Q: What does rVV10 give for Ca2PbBr6 (C2/m, #12)?
A: The cell volume per atom is 33.5 Å³/atom.

Task: estimate the r2SCAN meta-GGA result for ordered TiGe0.5Si1.5 (P4/nmm, #129).
Answer: cell volume per atom 14.6 Å³/atom

Q: What does mBEEF give for Ca2Rh3As (R-3m, #166) (-0.5% biaxial strain in the (0001) plane)?
A: The cell volume per atom is 17.4 Å³/atom.

Q: What does r2SCAN meta-GGA give for LiC2N2Br (C2/m, #12)?
A: The cell volume per atom is 16.1 Å³/atom.